{"compound": "N_O in amorphous In-Ga-Zn-O (In:Ga:Zn = 4:2:3)", "system": "at an O site originally bonded to Zn at 1.94 Å, In at 2.12 Å, In at 2.24 Å, In at 2.28 Å, Fermi level at the conduction band minimum, against ½N2 and ½O2", "method": "HISS", "remark": "a learned potential made the glass; not checked against measurements, and a related check on crystals missed; one site in one model", "E^f (q = +1) [eV]": 5.96, "E^f (q = -1) [eV]": 3.60}
{"compound": "interstitial N2 molecule in a-GaZnO with Ga:Zn = 1:5", "system": "mean over sites beside voids, Fermi level at the conduction band minimum, against N2 gas", "method": "DFT-r2SCAN", "remark": "a learned potential made the glass; not checked against measurements; without dispersion", "E^f (q = 0) [eV]": 0.71}